Calculated properties

HSE06 predicts that polar orthorhombic (Pca21) HfO2 with La on 12.5% of the cation sites and Mo on 6.25% of the cation sites (stress-free, one quasi-random Hf26La4Mo2O64 cell, single domain, axis 1 the long one and 3 along the polarization as counted from fluorite) (remark: not checked against measurements) has an elastic constant C44 of 70 GPa, an elastic constant C55 of 37 GPa and an elastic constant C66 of 87 GPa. LAK on r²SCAN geometries predicts that an O atom (bonded to 4 Zn; 3.74 Å from the defect) at an O vacancy (charge +2; the missing O was bonded to 4 Zn; nearest metals Zn at 1.6 Å, Zn at 1.9 Å, Zn at 2.2 Å, Zn at 2.5 Å and Zn at 3.1 Å) in amorphous GaZnO_x (Ga/Zn = 1/5) (remark: such values missed their lab check; a learned potential made the glass; includes a lasting rearrangement of the glass; the sign means little, as η is near 1) has a quadrupole coupling C_Q of ¹⁷O of -1.38 MHz.